bare Ru(0001), surface Ru atom (bonded to 9 Ru, and to C and Hf of the adsorbate; 0.1 Å above the adsorbate-free surface's top heavy atom) beside reacted HfCp2Me2 (split into C11H13Hf (on Ru) and CH3 (on Ru)), coverage 0.99 per nm² by r²SCAN on r²SCAN+rVV10 geometries (remark: other products may be lower) → atoms-in-molecules (AIM) charge on Ru in the ground state -0.11 e, Bader atomic charge q(Ru) in the core-hole final state, hole charge counted -0.38 e